Computed values

An O–Zr defect pair (O_N–Zr_Al) in wurtzite AlN (charge +1, spin 1/2, about Cs symmetry, nucleus: N with 4 Al at 1.90 to 2.00 Å and 1 Zr at 2.69 Å, 2.69 Å from the atom with the most spin) was studied in r2SCAN on HSE06 geometries, where its quadrupole coupling eQVzz/h of ¹⁴N equals 0.76 MHz and its net spin on the atom (in its Voronoi cell) equals 0.027 electrons.